Formula & Space group & System & Functional & Remark & Isotropic ⁶⁹Ga hyperfine coupling a [MHz] & Axial ⁶⁹Ga hyperfine coupling b (A∥ = a + 2b) [MHz] \\
\hline
beta-gallium oxide & C2/m & Se_O defect, charge +1, spin 1/2, on the O site with 3 Ga at a mean 1.91 Å, about C1 symmetry, nucleus: Ga with 5 O at 1.91 to 2.07 Å and 1 Se at 2.51 Å, 2.51 Å from the atom with the most spin & r2SCAN on HSE06 geometries & this charge is never the stable one; the isotropic part lacks core polarization; in a test radical the isotropic part was over 25% off the all-electron value & 23.7 & 10.8 \\
gallium nitride & - & As_N–Sc_Ga center, charge +2, spin 1, about Cs symmetry, nucleus: Ga with 4 N at 1.92 to 1.97 Å, 5.01 Å from the atom with the most spin, mean of 2 alike & DD-PBE0 on HSE06 geometries & rough, as it's sensitive to the k-mesh; the isotropic part lacks core polarization & -10.1 & 2.52 \\
gallium arsenide & - & Si_Ga–H_i center, charge +1, spin 1/2, about C3v symmetry, nucleus: Ga with 4 As at 2.44 to 2.46 Å, 5.88 Å from the atom with the most spin, mean of 3 alike & r2SCAN on HSE06 geometries & this charge is never the stable one; the isotropic part lacks core polarization; in a test radical the isotropic part was over 25% off the all-electron value & 46.8 & 3.85 \\
gallium phosphide & - & O_P–Si_Ga center, charge -1, spin 1/2, about C1 symmetry, nucleus: Ga with 3 P at 2.42 to 2.57 Å and 1 Ga at 2.81 Å, with the most spin & DD-PBE0 on HSE06 geometries & this charge is never the stable one; the isotropic part lacks core polarization & 2297 & 13.4 \\